DFT results

Crystal & Symmetry & System & Theory & Remark & Result & measured \\
\hline
Ga₂Y(11-20) surface & P6/mmm, hexagonal & thickness t = 6.4 Å & GGA-PBE & - & surface energy σ 1.17 J m-2 & - \\
rock-salt TiN(110) surface & - & thickness t = 7.4 Å & r2SCAN meta-GGA & - & electronic density of states near the Fermi level (within about 0.2 eV) 0.462 states/eV per atom & - \\
NbTaHfC₃(010) surface & Imm2, orthorhombic & thickness t = 4.5 Å & GGA-PBEsol & - & surface energy σ 2.02 J m-2 & - \\
HgCdSSe(11-20) surface & R3m, rhombohedral & thickness t = 4.2 Å & PBE+D3 & - & ionization potential (IP) 5.49 eV & - \\
Ge2BiSbTe5 & Cm & - & PET-OMat-S (machine-learned potential) & without LO-TO splitting & highest optical phonon frequency at Γ 166 1/cm & - \\
rock-salt ScN & Fm-3m & (001) surface, 13.6 Å film & HSE06 hybrid DFT & - & theoretical Eg (direct) 0.980 eV & bulk ScN (rock-salt, Fm-3m): smallest direct gap 2.1 eV \\
HfZrGa & Ima2 & - & r2SCAN meta-GGA & - & volume per atom 19.9 Å³ per atom & - \\
wurtzite MgTe(11-20) surface & - & thickness t = 9.1 Å & r2SCAN meta-GGA & - & electron affinity χ 2.85 eV & - \\